Computed values

cubic PZO, at 8 GPa; DFT-LDA; calculated direct gap Eg,dir: 2.368 eV
trigonal SnGeSi [P3m1, No. 156]; revPBE; electronic density of states near the Fermi level (within about 0.2 eV): 0.029 states/eV per atom
rhombohedral ordered NiGe₀.₂₅Si₀.₇₅ [R3, No. 146], +1.2% biaxial strain in the (0001) plane; r2SCAN meta-GGA; calculated band-gap energy: 0.00 eV
TiTaSiGe [Pmmm]; r²SCAN+rVV10 (remark: doubtful: it includes the strain energy of another functional's geometry); ΔHf: -0.34 eV atom⁻¹
ScInN2 [C2/m]; DFT (PBEsol); CBM effective mass: 0.44 m₀
rhombohedral VTl₅F₈ [R3̄m, No. 166]; PBE+U; largest local spin magnetic moment μ_spin: 1.900 μB
TiWMo2Se6Te2 [Cm], -1% biaxial strain in the (100) plane; PBE+D3(BJ); distance from W to its farthest first-shell neighbor: 2.745 Å; lattice strain Δd/d0 of the (100) planes: 0.471 %
Sc5Al2N7 [R-3m]; MACE-MPA-0 (machine-learned potential); ΔHf: -1.71 eV atom⁻¹